Computed values

Q: What does GAM give for rhombohedral CaLa₂IrO₆ in R-3, #148?
A: The computed electronic band gap is 0.00 eV.

Q: What does hybrid DFT (HSE06) give for RbNbS3 in Amm2 (on the lattice of KNbS3)?
A: The computed electronic band gap is 0.46 eV.

Task: estimate the DFT (PBEsol) result for hexagonal Hf₃Rh₂CoAl₃ in P-62m, #189.
Answer: computed electronic band gap 0.00 eV

Task: estimate the MS2 result for trigonal GeP₂O₆F₂ in P-3, #147 (using the SnP₂O₆F₂ cell parameters).
Answer: computed electronic band gap 5.10 eV